Calculated properties

hybrid DFT (HSE06) gives the N–Al complex (NO–AlHf) in monoclinic HfO2 [P21/c] (charge -1, spin 1/2, on the O site with 3 Hf at a mean 2.08 Å, about C1 symmetry, nucleus: Hf with 6 O at 2.03 to 2.28 Å and 1 N at 2.17 Å, 2.17 Å from the atom with the most spin) (remark: this charge is never the stable one; the isotropic part lacks core polarization) a ¹⁷⁷Hf Fermi contact hyperfine interaction of -27.3 MHz and a dipolar ¹⁷⁷Hf hyperfine coupling constant T (A∥ = a_iso + 2T) of 1.14 MHz.